Calculated properties

Formula  Symmetry  Case  Functional  Remark  Result  measured
wurtz-stannite AgCd$_2$GaS$_4$  -  C dopant on a S site (site 1 of 3), 1 in 16  DFT-HSE06  doubtful  theoretical widest gap in the density of states around E$_F$ 1.138 eV  undoped AgCd2GaS4 (orthorhombic, Pmn21): optical gap 2.15 eV (300 K)
rhombohedral KNbO$_3$  -  Mg dopant on a Nb site, 14.3% Mg  MS2  -  cell spin magnetic moment 3 μB; highest spin magnetic moment among all atomic sites 0.184 μB  -
carbon nitride imide (HC$_2$N$_3$)  -  (110) surface plane, 7.7 Å film  DFT-PBEsol  -  theoretical minimum direct energy gap 3.326 eV  -
Y$_3$Ir$_2$In$_4$  P-6, no. 174  Au dopant on an Ir site (next to 3 In and 6 Y), 25% Au  HISS  -  D(E) averaged from about 0.4 eV below to about 0.4 eV above E$_F$ 0.369 states/eV per atom  -
orthorhombic BeSiN$_2$  -  Se dopant on a Si site, 1 in 8  DFT-PBEsol  -  theoretical widest gap in the density of states around E$_F$ 2.593 eV; theoretical HOMO-LUMO energy gap ΔE$_{HL}$ 2.593 eV  -
ZrTa$_2$WC$_4$  R3m, no. 160  -  MACE-MPA-0 (machine-learned potential)  -  bulk modulus K 354 GPa  -
Cs2MnCl6  Fm-3m  (110) surface, 7.2 Å film  DFT-r2SCAN  -  highest spin magnetic moment among all atomic sites 2.991 μB  -
Zr$_4$GaSi  I422, no. 97  -  WC  -  D(E) averaged from about 0.4 eV below to about 0.4 eV above E$_F$ 0.876 states/eV per atom  -
Pt$_5$Se$_7$Te$_3$  P3m1, no. 156  neutral vacancy on the Pt sublattice (site 2 of 5), 45-atom cell, from the pure elements  rev-vdW-DF2  doubtful  defect formation enthalpy ΔH$_f$ 1.92 eV  -
Li$_2$WF$_6$  P-31m, no. 162  neutral W-on-Li antisite, 27-atom cell, from the pure elements  rVV10  doubtful: it includes the strain energy of another functional's geometry  defect formation enthalpy ΔH$_f$ 9.13 eV  -
Y$_2$Zn$_2$Al  P4/mbm, no. 127  -  DFT-HSE06  -  theoretical energy band gap 0.00 eV  -
Ti$_4$Co$_5$Ag(101) surface  P4/mmm, no. 123  11.7 Å film  DFT-r2SCAN  doubtful  work function 3.64 eV  -
Zr$_4$SnC$_2$Sb  P-6m2, no. 187  neutral vacancy on the Zr sublattice (site 2 of 2), 32-atom cell  DFT-r2SCAN  -  D(E) averaged from about 0.4 eV below to about 0.4 eV above E$_F$ 0.408 states/eV per atom  -
MoAl$_4$(001) surface  I4/m, no. 87  10.5 Å film  DFT-PBEsol  -  surface formation energy 1.91 J m⁻²  -
BaCuGa3  I4mm  neutral O interstitial, 25-atom cell, from the pure elements  MACE-MPA-0 (machine-learned potential)  -  defect formation enthalpy ΔH$_f$ -2.77 eV  -
Zn8S6TeSe  Pm  -  N12  doubtful: it includes the strain energy of another functional's geometry  ΔH$_f$ -0.67 eV per atom  -